{"formula": "LaCdPTe", "sg": "R-3m", "xc": "r2SCAN meta-GGA", "arithmetic mean of the Voigt and Reuss shear moduli [GPa]": 11.98, "E_Hill [GPa]": 30.39, "c11 [GPa]": 71.62, "c12 [GPa]": 20.44, "c13 [GPa]": 7.89}
{"formula": "CaLaRu4Ge4", "sg": "P4/mmm", "case": "lattice fixed to that of CaLaCo4Ge4", "xc": "TASK", "electronic DOS in a window of about ±0.2 eV centered on the Fermi energy [states/eV per atom]": 0.583}
{"formula": "AgAuTl2Te8", "sg": "P-1", "xc": "DFT-LDA", "electronic DOS in a window of about ±0.4 eV centered on the Fermi energy [states/eV per atom]": 0.526}
{"formula": "HfTi2PdNi3P4", "sg": "Pm", "case": "-1% equibiaxial strain in (001)", "xc": "r2SCAN meta-GGA", "unit cell dimension a [Å]": 6.091, "b lattice parameter [Å]": 3.587, "cell parameter along the c axis [Å]": 7.039, "ρ [g/cm^3]": 7.349, "mean distance to the closest neighbouring atom [Å]": 2.331, "shortest center-to-vertex distance in the Pd coordination polyhedron [Å]": 2.340}
{"formula": "La4FeCuCo2Ge8", "sg": "Cm", "xc": "r2SCAN+rVV10+SOC", "electronic DOS in a window of about ±0.4 eV centered on the Fermi energy [states/eV per atom]": 0.511}
{"formula": "ZnSnSeTe", "sg": "I-4m2", "xc": "MACE-MPA-0 (machine-learned potential)", "atomic volume [Å³ per atom]": 26.2}
{"formula": "rock-salt gallium arsenide", "case": "lattice fixed to that of GaP", "xc": "HSEsol+SOC", "electronic DOS in a window of about ±0.2 eV centered on the Fermi energy [states/eV per atom]": 0.390, "mean Fermi speed [10⁵ m/s]": 10.78}
{"formula": "Ag2ZnSnSe3Te", "sg": "Cm", "xc": "N12", "bulk modulus [GPa]": 47}
{"formula": "VHg", "sg": "R-3m", "xc": "WC", "remark": "not the ground state", "magnetic moment [μB/atom]": 0.00}
{"formula": "FeCu2Ga3", "sg": "P4/mmm", "xc": "DFT-LDA", "atomic volume [Å³ per atom]": 12.3}
{"formula": "Li2CaAg2As2", "sg": "R-3m", "case": "uniaxially strained by -0.75% along [0001]", "xc": "r2SCAN meta-GGA", "unit cell dimension a [Å]": 4.449, "cell parameter along the c axis [Å]": 22.89, "ρ [g/cm^3]": 5.326, "mean distance to the closest neighbouring atom [Å]": 2.683, "shortest center-to-vertex distance in the Ag coordination polyhedron [Å]": 2.602, "longest Ag–neighbour distance in the first coordination sphere [Å]": 2.735}
{"formula": "MgPbSSe", "sg": "R3m", "xc": "GGA-PBEsol", "remark": "doubtful", "static dielectric constant": 39.4}